Computed values

At the r²SCAN level, MnCo4S8 (C2/m, no. 12) shows a mean phonon frequency ⟨ω⟩ for Co atoms of 225 cm-1, a mean phonon frequency ⟨ω⟩ for Mn atoms of 184 cm-1 and a mean phonon frequency ⟨ω⟩ for S atoms of 273 cm-1. According to r²SCAN+U, MoGa2InO6 (C2/c, no. 15) has a mean phonon frequency ⟨ω⟩ for In atoms of 177 cm-1, a mean phonon frequency ⟨ω⟩ for Ga atoms of 251 cm-1, a mean phonon frequency ⟨ω⟩ for Mo atoms of 226 cm-1 and a mean phonon frequency ⟨ω⟩ for O atoms of 467 cm-1. According to r²SCAN, BaN3Cl (P2_1/m, no. 11) has a mean phonon frequency ⟨ω⟩ for Ba atoms of 90 cm-1, a mean phonon frequency ⟨ω⟩ for N atoms of 632 cm-1 and a mean phonon frequency ⟨ω⟩ for Cl atoms of 150 cm-1. At the r²SCAN level, calcium nitride chloride (R-3m, no. 166) shows a mean phonon frequency ⟨ω⟩ for Ca atoms of 212 cm-1, a mean phonon frequency ⟨ω⟩ for N atoms of 373 cm-1 and a mean phonon frequency ⟨ω⟩ for Cl atoms of 159 cm-1. At the r²SCAN+U level, VInMnF6 (C2, no. 5) shows a mean phonon frequency ⟨ω⟩ for Mn atoms of 194 cm-1, a mean phonon frequency ⟨ω⟩ for In atoms of 52 cm-1, a mean phonon frequency ⟨ω⟩ for V atoms of 312 cm-1 and a mean phonon frequency ⟨ω⟩ for F atoms of 265 cm-1. At the r²SCAN+U level, MnNa6O4 (P6_3mc, no. 186) shows a mean phonon frequency ⟨ω⟩ for Na atoms of 199 cm-1, a mean phonon frequency ⟨ω⟩ for Mn atoms of 216 cm-1 and a mean phonon frequency ⟨ω⟩ for O atoms of 312 cm-1. At the r²SCAN+U level, VAl2GaO6 (R3, no. 146) shows a mean phonon frequency ⟨ω⟩ for Ga atoms of 237 cm-1, a mean phonon frequency ⟨ω⟩ for Al atoms of 410 cm-1, a mean phonon frequency ⟨ω⟩ for V atoms of 314 cm-1 and a mean phonon frequency ⟨ω⟩ for O atoms of 499 cm-1. At the r²SCAN+rVV10 level, HfNCl (R-3m) shows a mean phonon frequency ⟨ω⟩ for Hf atoms of 159 cm-1, a mean phonon frequency ⟨ω⟩ for N atoms of 587 cm-1 and a mean phonon frequency ⟨ω⟩ for Cl atoms of 194 cm-1. At the r²SCAN level, AuBe5-type ZrNi5 (F-43m) shows a mean phonon frequency ⟨ω⟩ for Zr atoms of 162 cm-1 and a mean phonon frequency ⟨ω⟩ for Ni atoms of 197 cm-1. According to r²SCAN+rVV10, TiSe5 (Cmcm, no. 63) has an average phonon frequency of 160 cm-1, a Debye temperature ΘD based on the mean phonon frequency ⟨ω⟩ of 307 K, a width of the largest phonon bandgap of 15 cm-1, a phonon zero-point energy EZP of 29.8 meV/atom and a specific heat at constant volume at 298 K of 0.318 kJ/(kg K). According to r²SCAN+rVV10, cadmium selenide (P6_3mc, no. 186) has a mean phonon frequency ⟨ω⟩ for Cd atoms of 100 cm-1 and a mean phonon frequency ⟨ω⟩ for Se atoms of 147 cm-1. According to r²SCAN, Zn3ScAlO6 (R3m) has a mean phonon frequency ⟨ω⟩ for Zn atoms of 190 cm-1, a mean phonon frequency ⟨ω⟩ for Sc atoms of 278 cm-1, a mean phonon frequency ⟨ω⟩ for Al atoms of 429 cm-1 and a mean phonon frequency ⟨ω⟩ for O atoms of 466 cm-1.